Calculated properties

- OH-terminated α-cristobalite SiO₂(101) with 4.9 OH nm⁻² as single silanols, reaction Mg-O-H* + AlMe3 → Mg-O-AlMe2* + CH4 (next cycle's ligand exchange; following O-H* + MgCp2 → O-Mg(C5H5)* + CpH and then O-Mg(C5H5)* + H2O → O-Mg(OH)* + CpH; the grafted Mg is bonded to two O and one OH of the surface), 1.63 nm² cell: transition-state theory on RPBE//r2SCAN+rVV10 (remark: r2SCAN+rVV10 missed its lab check on barriers; the reference surface relaxed to a lower form; the starting fragment isn't quite the equation's; the surface rearranged as it relaxed) log10 reaction rate (s⁻¹ per free site, from the gas, 1 Torr, 300 °C) -1.8, log10 reaction rate (s⁻¹ per free site, from the gas, 1 Torr, 400 °C) -1.3